Formula & Theory & Remark & Relative energy of substitutional Fe, referenced to the most stable Fe state there [eV] & Energy of the Fe_Cu–v_Cu pair above the most favourable Fe configuration there [eV] \\
\hline
Fe diffusion in Cu (bulk) & RPBE & the same calculation in r2SCAN missed its lab check & 0.00 & 1.00 \\